Calculated properties

[DFT (r2SCAN)] low-density amorphous InGaZnO4 (5.24 g/cm³), O atom (bonded to 3 In; to 3 In and 1 Zn without the defect; 3.31 Å from the defect) at an O vacancy holding one H (charge +1; as H on metal; the missing O was bonded to 2 Ga and 1 Zn; nearest metals Ga at 1.8 Å, Ga at 2.1 Å, Zn at 2.7 Å, In at 3.6 Å and In at 3.9 Å) (remark: not checked against measurements; a learned potential made the glass; without the cell's charged background, about 0.2 eV higher per unit of positive charge; with the core hole its sign may differ): initial-state chemical shift of the O 1s binding energy from its mean in the defect-free film = -0.11 eV, O 1s binding energy shift in the initial-state approximation, relative to the same atom without the defect = 0.02 eV
[DFT (r2SCAN)] amorphous In-Ga-Zn-O (In:Ga:Zn = 3:1:1), O atom (bonded to 3 In and 1 Ga; 2.90 Å from the defect) at interstitial H (charge -1; as a hydroxyl; nearest metals Ga at 2.3 Å, In at 2.5 Å, In at 2.5 Å, In at 2.8 Å and Ga at 2.9 Å) (remark: not checked against measurements; a learned potential made the glass; it may ionize in a larger cell; metals trap two of the electrons, and in HSE06 such forms are almost never as stable as charge +1; includes a lasting rearrangement of the glass; without the cell's charged background, about 0.2 eV higher per unit of positive charge; with the core hole its sign may differ): initial-state chemical shift of the O 1s binding energy from its mean in the defect-free film = -0.29 eV, O 1s binding energy shift in the initial-state approximation, relative to the same atom without the defect = -0.47 eV
[DFT (r2SCAN)] In-Ga-O in the amorphous phase (In:Ga at. ratio 3:1), O atom (bonded to 2 In and 1 Ga; 3.11 Å from the defect) at an O vacancy (charge +2; the missing O was bonded to 2 In and 1 Ga; nearest metals In at 2.4 Å, In at 2.5 Å, Ga at 3.0 Å, In at 3.2 Å and Ga at 3.4 Å) (remark: not checked against measurements; a learned potential made the glass; without the cell's charged background, about 0.2 eV higher per unit of positive charge; with the core hole its sign may differ): initial-state chemical shift of the O 1s binding energy from its mean in the defect-free film = 0.04 eV, O 1s binding energy shift in the initial-state approximation, relative to the same atom without the defect = 0.10 eV
[DFT (r2SCAN)] amorphous In-Ga-Zn-O (In:Ga:Zn = 1:3:2), O atom (bonded to 2 Ga and 2 Zn; 3.30 Å from the defect) at an O vacancy holding two H (charge 0; as two H on metals; the missing O was bonded to 2 In and 1 Ga; nearest metals In at 1.8 Å, Ga at 1.8 Å, In at 2.3 Å, Ga at 3.1 Å and Ga at 3.2 Å) (remark: not checked against measurements; a learned potential made the glass; with the core hole its sign may differ): initial-state chemical shift of the O 1s binding energy from its mean in the defect-free film = 0.63 eV, O 1s binding energy shift in the initial-state approximation, relative to the same atom without the defect = -0.06 eV
[DFT (r2SCAN)] amorphous In-Ga-Zn-O (In:Ga:Zn = 2:3:1), O atom (bonded to 2 In and 1 Ga; 3.56 Å from the defect) at an O vacancy holding one H (charge +1; as H on metal; the missing O was bonded to 2 In, 1 Ga and 1 Zn; nearest metals Ga at 1.8 Å, In at 2.1 Å, Zn at 2.5 Å, In at 2.5 Å and In at 3.6 Å) (remark: not checked against measurements; a learned potential made the glass; without the cell's charged background, about 0.2 eV higher per unit of positive charge; with the core hole its sign may differ): initial-state chemical shift of the O 1s binding energy from its mean in the defect-free film = 0.22 eV, O 1s binding energy shift in the initial-state approximation, relative to the same atom without the defect = 0.16 eV
[DFT (r2SCAN)] In-Zn-O in the amorphous phase (In:Zn at. ratio 2:1), O atom (bonded to 3 In; 2.56 Å from the defect) at an O vacancy holding one H (charge -1; as H on metal; the missing O was bonded to 3 In; nearest metals In at 1.5 Å, In at 2.1 Å, In at 2.4 Å, Zn at 2.4 Å and In at 3.6 Å) (remark: not checked against measurements; a learned potential made the glass; it may ionize in a larger cell; metals trap two of the electrons, and in HSE06 such forms are almost never as stable as charge +1; includes a lasting rearrangement of the glass; without the cell's charged background, about 0.2 eV higher per unit of positive charge; with the core hole its sign may differ): initial-state chemical shift of the O 1s binding energy from its mean in the defect-free film = -0.50 eV, O 1s binding energy shift in the initial-state approximation, relative to the same atom without the defect = -0.34 eV
[DFT (r2SCAN)] In-Zn-O in the amorphous phase (In:Zn at. ratio 1:2), O atom (bonded to 2 In and 2 Zn; 3.23 Å from the defect) at an O vacancy (charge 0; the missing O was bonded to 4 In; nearest metals In at 1.7 Å, In at 1.8 Å, In at 2.5 Å, Zn at 2.9 Å and In at 2.9 Å) (remark: not checked against measurements; a learned potential made the glass; includes a lasting rearrangement of the glass; with the core hole its sign may differ): initial-state chemical shift of the O 1s binding energy from its mean in the defect-free film = 0.40 eV, O 1s binding energy shift in the initial-state approximation, relative to the same atom without the defect = 0.17 eV
[DFT (r2SCAN)] In-Zn-O in the amorphous phase (In:Zn at. ratio 5:1), O atom (bonded to 4 In; 2.96 Å from the defect) at an O vacancy holding two H (charge 0; as two H on metals; the missing O was bonded to 4 In and 1 Zn; nearest metals Zn at 1.7 Å, In at 2.4 Å, In at 2.6 Å, In at 2.7 Å and In at 2.7 Å) (remark: not checked against measurements; a learned potential made the glass; with the core hole its sign may differ): initial-state chemical shift of the O 1s binding energy from its mean in the defect-free film = 0.36 eV, O 1s binding energy shift in the initial-state approximation, relative to the same atom without the defect = 0.03 eV
[DFT (r2SCAN)] amorphous In-Ga-Zn-O (In:Ga:Zn = 10:1:1), O atom (bonded to 3 In; 3.11 Å from the defect) at an O vacancy holding two H (charge +2; as one H on metal and a hydroxyl; the missing O was bonded to 3 In and 1 Zn; nearest metals In at 1.9 Å, In at 2.3 Å, Zn at 2.6 Å, In at 2.8 Å and In at 3.4 Å) (remark: not checked against measurements; a learned potential made the glass; without the cell's charged background, about 0.2 eV higher per unit of positive charge; with the core hole its sign may differ): initial-state chemical shift of the O 1s binding energy from its mean in the defect-free film = -0.25 eV, O 1s binding energy shift in the initial-state approximation, relative to the same atom without the defect = -0.17 eV
[DFT (r2SCAN)] amorphous In-Ga-Zn-O (In:Ga:Zn = 2:2:1), O atom (bonded to 1 In and 2 Ga; 2.72 Å from the defect) at interstitial H (charge -1; as H on metal; nearest metals Zn at 1.7 Å, Ga at 1.7 Å, Ga at 3.1 Å, Ga at 3.4 Å and Zn at 3.5 Å) (remark: not checked against measurements; a learned potential made the glass; usually not the lowest form at this charge; without the cell's charged background, about 0.2 eV higher per unit of positive charge; with the core hole its sign may differ): initial-state chemical shift of the O 1s binding energy from its mean in the defect-free film = 0.34 eV, O 1s binding energy shift in the initial-state approximation, relative to the same atom without the defect = -0.12 eV
[DFT (r2SCAN)] amorphous In2O3, O atom (bonded to 3 In; 3.83 Å from the defect) (the higher in shift of 2 such) at an O vacancy (charge +2; the missing O was bonded to 3 In; nearest metals In at 2.4 Å, In at 2.6 Å, In at 2.8 Å, In at 3.8 Å and In at 3.9 Å) (remark: not checked against measurements; a learned potential made the glass; without the cell's charged background, about 0.2 eV higher per unit of positive charge; with the core hole its sign may differ): initial-state chemical shift of the O 1s binding energy from its mean in the defect-free film = -0.01 eV, O 1s binding energy shift in the initial-state approximation, relative to the same atom without the defect = 0.00 eV
[DFT (r2SCAN)] amorphous Ga2O3, O atom (bonded to 3 Ga; 3.89 Å from the defect) at an O vacancy holding two H (charge +2; as one H on metal and a hydroxyl; the missing O was bonded to 3 Ga; nearest metals Ga at 1.8 Å, Ga at 1.8 Å, Ga at 2.6 Å, Ga at 3.1 Å and Ga at 3.5 Å) (remark: not checked against measurements; a learned potential made the glass; without the cell's charged background, about 0.2 eV higher per unit of positive charge; with the core hole its sign may differ): initial-state chemical shift of the O 1s binding energy from its mean in the defect-free film = -0.51 eV, O 1s binding energy shift in the initial-state approximation, relative to the same atom without the defect = 0.12 eV
[DFT (r2SCAN)] amorphous In-Ga-Zn oxide (In:Ga:Zn = 4:2:3), O atom (bonded to 3 In and 1 Zn; 2.76 Å from the defect) at interstitial H (charge -1; as a hydroxyl; nearest metals Zn at 2.5 Å, In at 2.5 Å, In at 2.5 Å, In at 2.7 Å and Zn at 2.9 Å) (remark: not checked against measurements; a learned potential made the glass; it may ionize in a larger cell; metals trap two of the electrons, and in HSE06 such forms are almost never as stable as charge +1; without the cell's charged background, about 0.2 eV higher per unit of positive charge; with the core hole its sign may differ): initial-state chemical shift of the O 1s binding energy from its mean in the defect-free film = -0.33 eV, O 1s binding energy shift in the initial-state approximation, relative to the same atom without the defect = -0.10 eV
[DFT (r2SCAN)] amorphous In-Ga-Zn-O (In:Ga:Zn = 1:1:4), O atom (bonded to 1 Ga and 3 Zn; 3.97 Å from the defect) at interstitial H (charge +1; as a hydroxyl; nearest metals Zn at 2.3 Å, Zn at 2.4 Å, Zn at 2.4 Å, In at 2.5 Å and Zn at 2.6 Å) (remark: not checked against measurements; a learned potential made the glass; includes a lasting rearrangement of the glass; without the cell's charged background, about 0.2 eV higher per unit of positive charge; with the core hole its sign may differ): initial-state chemical shift of the O 1s binding energy from its mean in the defect-free film = -0.03 eV, O 1s binding energy shift in the initial-state approximation, relative to the same atom without the defect = 0.06 eV
[DFT (r2SCAN)] amorphous In-Ga-Zn-O (In:Ga:Zn = 5:1:6), O atom (bonded to 1 Ga and 3 Zn; 2.75 Å from the defect) at an O vacancy holding one H (charge +1; as H on metal; the missing O was bonded to 1 In, 1 Ga and 1 Zn; nearest metals Ga at 1.8 Å, Zn at 2.0 Å, In at 2.5 Å, Zn at 3.3 Å and In at 3.8 Å) (remark: not checked against measurements; a learned potential made the glass; without the cell's charged background, about 0.2 eV higher per unit of positive charge; with the core hole its sign may differ): initial-state chemical shift of the O 1s binding energy from its mean in the defect-free film = 0.72 eV, O 1s binding energy shift in the initial-state approximation, relative to the same atom without the defect = -0.06 eV
[DFT (r2SCAN)] In-Ga-O in the amorphous phase (In:Ga at. ratio 1:1), O atom (bonded to 1 In and 2 Ga; 3.40 Å from the defect) at an O vacancy holding two H (charge 0; as two H on metals; the missing O was bonded to 2 In and 1 Ga; nearest metals Ga at 1.9 Å, In at 2.1 Å, In at 2.2 Å, Ga at 3.6 Å and In at 3.7 Å) (remark: not checked against measurements; a learned potential made the glass; with the core hole its sign may differ): initial-state chemical shift of the O 1s binding energy from its mean in the defect-free film = 0.01 eV, O 1s binding energy shift in the initial-state approximation, relative to the same atom without the defect = 0.00 eV
[DFT (r2SCAN)] amorphous Ga-Zn oxide (Ga:Zn = 5:1), O atom (bonded to 2 Ga and 1 Zn; 3.02 Å from the defect) at interstitial H (charge -1; as a hydroxyl; nearest metals Ga at 2.6 Å, Zn at 2.7 Å, Ga at 3.1 Å, Ga at 3.2 Å and Ga at 3.3 Å) (remark: not checked against measurements; a learned potential made the glass; metals trap two of the electrons, and in HSE06 such forms are almost never as stable as charge +1; includes a lasting rearrangement of the glass; without the cell's charged background, about 0.2 eV higher per unit of positive charge; with the core hole its sign may differ): initial-state chemical shift of the O 1s binding energy from its mean in the defect-free film = -0.16 eV, O 1s binding energy shift in the initial-state approximation, relative to the same atom without the defect = -0.15 eV
[DFT (r2SCAN)] In-Zn-O in the amorphous phase (In:Zn at. ratio 1:3), O atom (bonded to 1 In and 3 Zn; 2.86 Å from the defect) at interstitial H (charge -1; as H on metal; nearest metals Zn at 1.6 Å, Zn at 1.7 Å, In at 2.7 Å, Zn at 2.7 Å and In at 2.8 Å) (remark: not checked against measurements; a learned potential made the glass; usually not the lowest form at this charge; without the cell's charged background, about 0.2 eV higher per unit of positive charge; with the core hole its sign may differ): initial-state chemical shift of the O 1s binding energy from its mean in the defect-free film = 0.47 eV, O 1s binding energy shift in the initial-state approximation, relative to the same atom without the defect = 0.26 eV
[DFT (r2SCAN)] Ga-Zn-O in the amorphous phase (Ga:Zn at. ratio 1:1), O atom (of a hydroxyl; neighbours Ga at 1.91 Å (which has 5 O), Zn at 1.97 Å (3 O); H at 0.970 Å; 0.97 Å from the defect) at interstitial H (charge -1; as a hydroxyl; nearest metals Ga at 2.4 Å, Zn at 2.4 Å, Zn at 2.7 Å, Zn at 3.1 Å and Zn at 3.2 Å) (remark: not checked against measurements; a learned potential made the glass; metals trap two of the electrons, and in HSE06 such forms are almost never as stable as charge +1; includes a lasting rearrangement of the glass; without the cell's charged background, about 0.2 eV higher per unit of positive charge; with the core hole its sign may differ): initial-state chemical shift of the O 1s binding energy from its mean in the defect-free film = 0.47 eV, O 1s binding energy shift in the initial-state approximation, relative to the same atom without the defect = 0.88 eV
[DFT (r2SCAN)] amorphous In-Zn oxide (In:Zn = 1:5), O atom (bonded to 4 Zn; to 5 Zn without the defect; 2.55 Å from the defect) at an O vacancy (charge +2; the missing O was bonded to 4 Zn; nearest metals Zn at 2.1 Å, Zn at 2.5 Å, Zn at 2.6 Å, Zn at 2.7 Å and Zn at 3.7 Å) (remark: not checked against measurements; a learned potential made the glass; includes a lasting rearrangement of the glass; without the cell's charged background, about 0.2 eV higher per unit of positive charge; with the core hole its sign may differ): initial-state chemical shift of the O 1s binding energy from its mean in the defect-free film = 0.49 eV, O 1s binding energy shift in the initial-state approximation, relative to the same atom without the defect = 0.29 eV
[DFT (r2SCAN)] amorphous In-Ga-Zn oxide (In:Ga:Zn = 3:1:2), O atom (bonded to 2 In and 2 Zn; 2.68 Å from the defect) at an O vacancy holding one H (charge -1; as H on metal; the missing O was bonded to 3 In and 1 Zn; nearest metals In at 1.7 Å, In at 2.1 Å, In at 2.5 Å, In at 2.7 Å and Zn at 3.7 Å) (remark: not checked against measurements; a learned potential made the glass; it may ionize in a larger cell; metals trap two of the electrons, and in HSE06 such forms are almost never as stable as charge +1; without the cell's charged background, about 0.2 eV higher per unit of positive charge; with the core hole its sign may differ): initial-state chemical shift of the O 1s binding energy from its mean in the defect-free film = 0.26 eV, O 1s binding energy shift in the initial-state approximation, relative to the same atom without the defect = 0.20 eV
[DFT (r2SCAN)] amorphous In-Ga oxide (In:Ga = 1:2), O atom (neighbours Ga at 1.87 Å (which has 3 O), Ga at 1.95 Å (5 O), In at 2.12 Å (5 O); 2.69 Å from the defect) at interstitial H (charge -1; as H on metal; nearest metals Ga at 1.5 Å, In at 3.0 Å, In at 3.0 Å, Ga at 3.1 Å and Ga at 3.2 Å) (remark: not checked against measurements; a learned potential made the glass; usually not the lowest form at this charge; without the cell's charged background, about 0.2 eV higher per unit of positive charge; with the core hole its sign may differ): initial-state chemical shift of the O 1s binding energy from its mean in the defect-free film = -0.02 eV, O 1s binding energy shift in the initial-state approximation, relative to the same atom without the defect = -0.24 eV
[DFT (r2SCAN)] amorphous In-Ga-Zn-O (In:Ga:Zn = 2:1:3), O atom (bonded to 1 In and 3 Zn; 3.36 Å from the defect) at an O vacancy (charge +2; the missing O was bonded to 1 In and 2 Zn; nearest metals Zn at 2.2 Å, Zn at 2.3 Å, In at 2.4 Å, Zn at 3.1 Å and In at 3.1 Å) (remark: not checked against measurements; a learned potential made the glass; without the cell's charged background, about 0.2 eV higher per unit of positive charge; with the core hole its sign may differ): initial-state chemical shift of the O 1s binding energy from its mean in the defect-free film = 0.11 eV, O 1s binding energy shift in the initial-state approximation, relative to the same atom without the defect = 0.13 eV
[DFT (r2SCAN)] amorphous In-Ga-Zn-O (In:Ga:Zn = 2:1:1), O atom (bonded to 4 In; 2.63 Å from the defect) at an O vacancy holding one H (charge +1; as H on metal; the missing O was bonded to 3 In and 1 Zn; nearest metals In at 1.9 Å, In at 2.2 Å, In at 2.3 Å, Ga at 3.5 Å and Zn at 3.5 Å) (remark: not checked against measurements; a learned potential made the glass; includes a lasting rearrangement of the glass; without the cell's charged background, about 0.2 eV higher per unit of positive charge; with the core hole its sign may differ): initial-state chemical shift of the O 1s binding energy from its mean in the defect-free film = 0.20 eV, O 1s binding energy shift in the initial-state approximation, relative to the same atom without the defect = 0.34 eV
[DFT (r2SCAN)] amorphous In-Ga-Zn-O (In:Ga:Zn = 1:1:2), O atom (bonded to 2 In and 1 Zn; to 2 In and 2 Zn without the defect; 2.21 Å from the defect) at an O vacancy (charge +2; the missing O was bonded to 1 In and 3 Zn; nearest metals In at 2.1 Å, Zn at 2.3 Å, Zn at 2.5 Å, Zn at 2.8 Å and Ga at 3.4 Å) (remark: not checked against measurements; a learned potential made the glass; without the cell's charged background, about 0.2 eV higher per unit of positive charge; with the core hole its sign may differ): initial-state chemical shift of the O 1s binding energy from its mean in the defect-free film = -0.07 eV, O 1s binding energy shift in the initial-state approximation, relative to the same atom without the defect = 0.11 eV
[DFT (r2SCAN)] amorphous In-Ga-Zn-O (In:Ga:Zn = 1:4:1), O atom (bonded to 3 Ga; 3.26 Å from the defect) at an O vacancy holding one H (charge -1; as H on metal; the missing O was bonded to 3 Ga; nearest metals Ga at 1.5 Å, Ga at 1.6 Å, Ga at 2.1 Å, Ga at 2.7 Å and Ga at 3.4 Å) (remark: not checked against measurements; a learned potential made the glass; metals trap two of the electrons, and in HSE06 such forms are almost never as stable as charge +1; without the cell's charged background, about 0.2 eV higher per unit of positive charge; with the core hole its sign may differ): initial-state chemical shift of the O 1s binding energy from its mean in the defect-free film = 0.05 eV, O 1s binding energy shift in the initial-state approximation, relative to the same atom without the defect = 0.00 eV